DFT results

PBEsol+DMFT predicts that Cs2MnF6 (cesium hexafluoromanganate(IV)) [P-3m1] (+2% biaxial strain in the (0001) plane) has a largest persistent d-electron local moment in the paramagnet of 2.967 Bohr magnetons and a largest instantaneous d-electron local moment of 3.119 Bohr magnetons.
PBEsol+DMFT predicts that Ni2Se3 [R-3m] (at 4.5 GPa) has a largest persistent d-electron local moment in the paramagnet of 0.051 Bohr magnetons, a largest instantaneous d-electron local moment of 0.998 Bohr magnetons and a mass enhancement factor of 1.147.
PBEsol+DMFT gives Ti2Pt3 [Immm] a largest persistent d-electron local moment in the paramagnet of 0.193 Bohr magnetons, a largest instantaneous d-electron local moment of 1.591 Bohr magnetons and a mass enhancement factor of 1.167.
PBEsol+DMFT gives Ca2PtPdPb4 [Amm2] a largest persistent d-electron local moment in the paramagnet of 0.013 Bohr magnetons, a largest instantaneous d-electron local moment of 0.641 Bohr magnetons and a mass enhancement factor of 1.002.
PBEsol+DMFT gives Sc3CoGa3Ge2 [P-62m] a largest persistent d-electron local moment in the paramagnet of 0.082 Bohr magnetons, a largest instantaneous d-electron local moment of 1.391 Bohr magnetons and a mass enhancement factor of 1.065.
PBEsol+DMFT predicts that MoRu4Ge3 [I4/mmm] has a largest persistent d-electron local moment in the paramagnet of 0.928 Bohr magnetons, a largest instantaneous d-electron local moment of 1.953 Bohr magnetons and a mass enhancement factor of 1.601.
PBEsol+DMFT gives MnGa2Al6 [P-62c] a largest persistent d-electron local moment in the paramagnet of 0.592 Bohr magnetons, a largest instantaneous d-electron local moment of 2.062 Bohr magnetons and a mass enhancement factor of 1.564.
PBEsol+DMFT gives Cr3FeAl4 [P4/mmm] (remark: not the ground state) a largest persistent d-electron local moment in the paramagnet of 2.915 Bohr magnetons and a largest instantaneous d-electron local moment of 3.280 Bohr magnetons.
PBEsol+DMFT predicts that Nb2Al [I4/mmm] has a largest persistent d-electron local moment in the paramagnet of 0.164 Bohr magnetons, a largest instantaneous d-electron local moment of 1.748 Bohr magnetons and a mass enhancement factor of 1.120.
PBEsol+DMFT predicts that RhPtNiGa [F-43m] (+0.75% biaxial strain in the (110) plane) has a largest persistent d-electron local moment in the paramagnet of 0.645 Bohr magnetons, a largest instantaneous d-electron local moment of 1.180 Bohr magnetons and a mass enhancement factor of 2.223.
PBEsol+DMFT gives CuPdN2 [I-42d] a largest persistent d-electron local moment in the paramagnet of 0.063 Bohr magnetons, a largest instantaneous d-electron local moment of 1.251 Bohr magnetons and a mass enhancement factor of 1.067.
PBEsol+DMFT gives Mn5Ge3 [I4/mcm] a largest persistent d-electron local moment in the paramagnet of 2.854 Bohr magnetons and a largest instantaneous d-electron local moment of 3.200 Bohr magnetons.